{"formula": "HfCo3Al2", "sg": "P-3m1", "case": "neutral Hf-on-Al antisite (next to 3 Al, 8 Co and 3 Hf), 36-atom cell", "xc": "hybrid DFT (HSE06)", "electronic density of states near the Fermi level (within about 0.4 eV) [states/eV per atom]": 0.341, "spin polarization P close to the Fermi level [%]": 8.34, "total spin magnetic moment of the cell [μ_B]": 9.86, "maximum local spin moment [μ_B]": 1.153}
{"formula": "zirconium nickel gallium antimonide (Zr2Ni2GaSb)", "sg": "No. 122", "xc": "hybrid DFT (HSE06)", "remark": "doubtful: it includes the strain energy of another functional's geometry", "E_form [eV/atom]": -0.84}
{"formula": "calcium vanadium germanide (CaVGe3)", "sg": "No. 194", "xc": "hybrid DFT (HSE06)", "remark": "doubtful: it includes the strain energy of another functional's geometry", "E_form [eV/atom]": -0.37}
{"formula": "Ta4Nb5", "sg": "I4/mmm", "case": "(100) surface, 14.7 Å film", "xc": "DFT (r2SCAN)", "work function Φ [eV]": 3.59}
{"formula": "ZrBi", "sg": "P4/nmm", "case": "(101) surface, 13.4 Å film", "xc": "LDA (VWN)", "computed VBM–CBM gap [eV]": 0.00}
{"formula": "ordered Ba2Si0.5Ge0.5", "sg": "No. 166", "case": "neutral vacant Ba site (next to 1 Ge and 3 Si), 24-atom cell", "xc": "hybrid DFT (HSE06)", "remark": "doubtful", "total spin magnetic moment of the cell [μ_B]": 2}
{"formula": "copper bismuth oxide (Cu7BiO12)", "sg": "No. 204", "case": "neutral vacant Cu site (4-fold site), 40-atom cell, from the pure elements", "xc": "hybrid DFT (HSE06)", "remark": "doubtful: it includes the strain energy of another functional's geometry", "formation enthalpy [eV]": 5.52}
{"formula": "bismuth iron aluminum oxide (BiFeAl2O6)", "sg": "No. 146", "xc": "TASK", "remark": "not the ground state", "maximum local spin moment [μ_B]": 4.203}
{"formula": "NbMo3S7Se", "sg": "No. 8", "case": "neutral vacant Mo site (next to 6 S), 24-atom cell", "xc": "DFT (LDA)", "remark": "doubtful: the cell, or its vacuum, may be too small for this result", "electronic density of states near the Fermi level (within about 0.4 eV) [states/eV per atom]": 0.189}
{"formula": "MoPd4", "sg": "R-3m", "xc": "SOGGA", "electronic density of states near the Fermi level (within about 0.4 eV) [states/eV per atom]": 1.189}
{"formula": "palladium arsenide (Pd4As)", "sg": "No. 114", "case": "(001) slab, 8.5 Å film", "xc": "HSEsol", "remark": "doubtful: it includes the strain energy of another functional's geometry", "specific surface energy [J/m²]": 1.71}
{"formula": "NbW2Mo3Co7", "sg": "R3m", "case": "neutral Co vacancy (next to 5 Co, 4 Mo and 3 W), 52-atom cell", "xc": "DFT (r2SCAN)", "electronic density of states near the Fermi level (within about 0.4 eV) [states/eV per atom]": 1.037, "spin polarization P close to the Fermi level [%]": -21.00, "total spin magnetic moment of the cell [μ_B]": 42.29, "maximum local spin moment [μ_B]": 1.918}
{"formula": "Nb4Co3Ni3Al2 intermetallic", "sg": "No. 6", "xc": "BEEF-vdW", "E_form [eV/atom]": -0.32}
{"formula": "Mg3Sc4Al intermetallic", "sg": "No. 123", "case": "(110) slab, 4.9 Å film", "xc": "DFT (LDA)", "remark": "doubtful", "electronic density of states near the Fermi level (within about 0.2 eV) [states/eV per atom]": 1.496}
{"formula": "SbAsTe3", "sg": "Pnma", "xc": "PET-OMAD-S+D3(BJ) (machine-learned potential)", "E_form [eV/atom]": -0.05}
{"formula": "Ga3Al2P2Sb3(010) surface", "sg": "No. 8", "case": "8.3 Å film", "xc": "OFR2", "remark": "doubtful: it includes the strain energy of another functional's geometry", "specific surface energy [J/m²]": 0.67}
{"formula": "strontium titanium platinum oxide (Sr2TiPtO6)", "sg": "No. 87", "case": "(100) slab, 8.2 Å film", "xc": "hybrid DFT (HSE06)", "electron affinity (EA) [eV]": 4.84}
{"formula": "In5NP2As2(010) surface", "sg": "No. 8", "case": "6.1 Å film", "xc": "DFT (r2SCAN)", "specific surface energy [J/m²]": 0.69}
{"formula": "lanthanum iron carbide (La3FeC3)", "sg": "No. 63", "case": "(001) slab, 8.2 Å film", "xc": "HSE12s", "magnetization M [μB/atom]": 0.30}
{"formula": "MgTiIrPt", "sg": "I-4m2", "case": "Ni substituting for Pt, 1 in 8", "xc": "hybrid DFT (HSE06)", "electronic density of states near the Fermi level (within about 0.4 eV) [states/eV per atom]": 0.228}
{"formula": "scandium bismuth oxide (Sc6BiO12)", "sg": "No. 148", "case": "(11-20) slab, 9.4 Å film", "xc": "HSEsol", "electronic density of states near the Fermi level (within about 0.2 eV) [states/eV per atom]": 0.408}
{"formula": "barium lanthanum palladium oxide (BaLa2PdO5)", "sg": "No. 127", "xc": "DD-PBE0", "computed max. energy gap near E_F [eV]": 4.482, "computed E_gap (HOMO-LUMO) [eV]": 4.482}
{"formula": "Hf3Ni4As4", "sg": "Fmm2", "case": "neutral Hf vacancy (site 1 of 2), 33-atom cell", "xc": "DFT (r2SCAN)", "total spin magnetic moment of the cell [μ_B]": 2.002, "maximum local spin moment [μ_B]": 0.473}
{"formula": "PdPtSn intermetallic", "sg": "No. 11", "xc": "DFT (r2SCAN)", "average volume per atom [Å3/atom]": 17.6}
{"formula": "CdCN2", "sg": "No. 166", "xc": "DFT (r2SCAN)", "computed VBM–CBM gap [eV]": 2.78}
{"formula": "Cd3Al2GaBi3Te3", "sg": "No. 8", "xc": "TM", "E_form [eV/atom]": -0.07}
{"formula": "tantalum vanadium oxide (Ta2VO6)", "sg": "No. 12", "case": "(010) slab, 3.7 Å film", "xc": "rev-vdW-DF2+U+SOC", "electron affinity (EA) [eV]": 3.95}
{"formula": "rubidium cadmium zinc sulfide (Rb2CdZn2S4)", "sg": "No. 12", "xc": "PET-OMat-S+D3(BJ) (machine-learned potential)", "minimum optical phonon frequency ω_min at the Γ point (imaginary modes negative) [cm-1]": 40.15}
{"formula": "zirconium titanium carbide (Zr2TiC2)", "sg": "No. 12", "xc": "PET-OMat-S (machine-learned potential)", "isotropic shear modulus μ (Hill approximation) [GPa]": 104.7, "Hill-averaged Young's modulus [GPa]": 256.6, "Poisson's ratio (Voigt–Reuss–Hill average)": 0.225, "speed of sound (longitudinal, polycrystalline) [km/s]": 7.138, "speed of sound (shear waves, polycrystal) [km/s]": 4.251, "Debye temperature from elastic constants [K]": 573.5}
{"formula": "barium gallium selenide (Ba2GaSe)", "sg": "No. 11", "xc": "SevenNet-l3i5 (machine-learned potential)", "average volume per atom [Å3/atom]": 38.5}
{"formula": "KLaSSe", "sg": "R3m", "case": "(11-20) surface, 4.3 Å film", "xc": "DFT (PBEsol)", "electron affinity (EA) [eV]": 1.97}
{"formula": "HfTi2O6", "sg": "P1", "case": "neutral O vacancy (site 1 of 6), 36-atom cell", "xc": "DFT (r2SCAN)", "remark": "doubtful: two programs disagree under PBEsol", "computed E_gap (HOMO-LUMO) [eV]": 0.314}